Computed values

Q: What does GGA-PBEsol give for MgCd2HgS4 (space group I-42m) (-0.8% uniaxial strain along [100])?
A: The mean atomic volume is 24.3 Å3/atom.

Task: estimate the GGA-PBEsol result for CrCo4Ga3 (space group P4/mmm) (at 16 GPa).
Answer: relative volume change -6.342 %

Q: What does GGA-PBEsol give for Ni2CoCuIn2 (space group P3m1) (+3% biaxial strain in the (0001) plane)?
A: The strain component in the direction normal to (0001) is -1.554 %.

Task: estimate the vdW-DF2 result for Sn5Hg2Se3Te4 (space group Imm2).
Answer: N(E) within ~0.4 eV of E_F 0.367 states/eV per atom

Task: estimate the LDA result for TiNiCu2 (space group P4/nmm).
Answer: N(E) within ~0.2 eV of E_F 0.529 states/eV per atom

Task: estimate the mBEEF result for RbKCdO2 (space group I4mm).
Answer: formation energy -1.27 eV atom⁻¹

Q: What does HSE06+D3(BJ) give for C28H22O2S4 (space group P2_1/c) (at 2 GPa)?
A: The electron effective mass m* is 1.92 m_e.

Task: estimate the PBEsol+DMFT result for alpha-V3S.
Answer: calculated E_g 0.00 eV

Task: estimate the rSCAN result for lead metatantalate (PbTa2O6) (space group P-31m).
Answer: hole effective mass (harmonic mean over directions) 0.654 m_e

Q: What does DSH give for LaLiCdAs2 (space group P3m1) (-1.5% biaxial strain in the (0001) plane)?
A: The calculated E_g is 1.02 eV.

Q: What does r2SCAN+rVV10 give for Ti2ZrSe2Te4 (space group P3m1) (+1.6% biaxial strain in the (0001) plane, other dimensions held)?
A: The avg. NN distance r_NN is 2.783 Å, the d_min(Ti–first shell) is 2.661 Å and the longest Ti–X distance (X = first-shell neighbor) is 2.803 Å.

Q: What does rev-vdW-DF2 give for Ti2Ta2Se7Te (space group Pm) (-2% biaxial strain in the (001) plane)?
A: The mean atomic volume is 21.8 Å3/atom.

Task: estimate the LDA result for CdHgSTe (space group P3m1) (+0.5% biaxial strain in the (11-20) plane).
Answer: mean atomic volume 29.1 Å3/atom

Task: estimate the LDA result for Bi2Se2Te (space group I4/mmm).
Answer: N(E) within ~0.2 eV of E_F 0.350 states/eV per atom

Q: What does r²SCAN give for CdZnSi2O6 (space group P3m1)?
A: The electron effective mass m* is 0.26 m_e.

Q: What does r²SCAN give for Ga4In4P5As3 (space group Pmm2)?
A: The formation energy is -0.41 eV atom⁻¹.

Task: estimate the GGA-PBEsol result for MgCd2ZnSe4 (space group P-42m).
Answer: electron effective mass m* 0.10 m_e

Task: estimate the BLYP+D3(BJ) result for Cd6S5Se (space group R3m).
Answer: hole effective mass (harmonic mean over directions) 0.375 m_e

Q: What does r²SCAN give for Cd2GePbP4 (space group I-4)?
A: The density is 5.280 g cm⁻³, the avg. NN distance r_NN is 2.433 Å, the lattice constant a is 5.879 Å, the c lattice constant is 11.44 Å and the average nearest-neighbor distance at the 4-coordinate Cd site is 2.578 Å.

Q: What does LDA give for PdSnS4 (space group P2/m) (remark: doubtful: it relaxed to a cell whose proportions differ from the given one's by over 8%)?
A: The formation energy is -0.53 eV atom⁻¹.

Q: What does GGA-PBEsol give for KAsS3 (space group Immm)?
A: The mean atomic volume is 26.4 Å3/atom.

Q: What does r²SCAN give for InGa3PSb3 (space group P3m1)?
A: The mean atomic volume is 28.2 Å3/atom.

Task: estimate the r2SCAN+rVV10 result for Nb8Fe (space group Fmmm) (at 8 GPa).
Answer: N(E) within ~0.2 eV of E_F 0.907 states/eV per atom

Task: estimate the HSE06 result for BaIrGeO6 (space group P312) (-1% biaxial strain in the (0001) plane).
Answer: net magnetic moment μ 0.33 μ_B/atom

Q: What does GGA-PBEsol give for Sr2In6Pb (space group P-3m1)?
A: The lowest optical-branch frequency at the BZ center (negative for an imaginary mode) is 31.49 cm⁻¹.

Task: estimate the r²SCAN result for Ti2Ir3CuSi4 (space group P-4m2) (on the lattice of Zr2Ir3CuSi4).
Answer: K_0 151 GPa

Task: estimate the HSE06 result for Pb5HgSSe5 (space group R3).
Answer: density 6.675 g cm⁻³, avg. NN distance r_NN 2.784 Å, lattice constant a 8.724 Å, c lattice constant 18.84 Å and average nearest-neighbor distance at the 4-coordinate Pb site 2.963 Å

Task: estimate the MS-PBEl result for MgCrRh4Ga2 (space group P4/mmm) (remark: doubtful: it includes the strain energy of another functional's geometry).
Answer: formation energy -0.63 eV atom⁻¹

Q: What does r²SCAN give for ScInSe2 (space group R3m)?
A: The formation energy is -1.36 eV atom⁻¹.

Task: estimate the HSE06+D3(BJ) result for C7H5F2NO (space group P21) (at 2 GPa).
Answer: calculated E_g 4.59 eV

Task: estimate the HSE06 result for NaBa4Ta3O12 (space group Im-3m).
Answer: mean atomic volume 14.2 Å3/atom

Task: estimate the mBEEF result for Sr2TiPt4Ga3 (space group P-4m2) (remark: doubtful: it includes the strain energy of another functional's geometry).
Answer: formation energy -0.93 eV atom⁻¹